Simulation summary

When C at an interstitial site in the Σ9(114)[1-10] symmetric tilt grain boundary of bcc Mo (one C per 0.21 nm² of grain boundary, 0 K tensile test along the boundary normal without Poisson contraction, 36-site bicrystal, smallest width 4.5 Å, boundary separation 14 Å, strain referenced to the pristine bicrystal length, tensile positive) is calculated with PBEsol, the normal stress σ at a strain of 0% is -4.6 GPa, the normal stress σ at a strain of 3% is 8.0 GPa, the normal stress σ at a strain of 6% is 18.1 GPa, the normal stress σ at a strain of 9% is 25.9 GPa, the normal stress σ at a strain of 12% is 31.8 GPa and the normal stress σ at a strain of 15% is 35.9 GPa.